1. BiInF6 [R-3]: DFT (r2SCAN) electronic permittivity 2.49, ionic permittivity 5.87, refractive index 1.58, birefringence 0.031, reflectance below the gap 0.050, electronic polarisability 10.7 Å³ per formula unit
2. vanadium dioxide(M2): r²SCAN+U and PBEsol+U (remark: has imaginary modes) electronic permittivity 10.6, refractive index 3.25, birefringence 0.282, reflectance below the gap 0.280, electronic polarisability 5.39 Å³ per formula unit, highest polar longitudinal frequency 786 cm-1; vs expt.: VO2 (P21/c): electronic permittivity = 9.7, refractive index = 2.59
3. gadolinium pyrogermanate (Gd2Ge2O7) [P1]: hybrid DFT (HSE06) electronic permittivity 3.52, refractive index 1.88, birefringence 0.033, reflectance below the gap 0.093, electronic polarisability 15.7 Å³ per formula unit; vs expt.: Gd2Ge2O7 (phase not stated): refractive index = 1.922
4. La2ZnO4 [Pnma]: DFT (r2SCAN) electronic permittivity 3.88, ionic permittivity 10.9, refractive index 1.97, birefringence 0.038, reflectance below the gap 0.107, electronic polarisability 14.1 Å³ per formula unit